Formula	Space group	System	Functional	Remark	Mean density of states in a window of roughly ±0.4 eV centred on E$_{F}$ [states/eV per atom]
Ag7Al3	Pm	-	mBEEF	doubtful	0.241
Hf$_{3}$TaN$_{4}$	Pmm2	C$_{\mathrm{i}}$[0] center, 32 atoms per supercell	MS-B86bl	-	0.278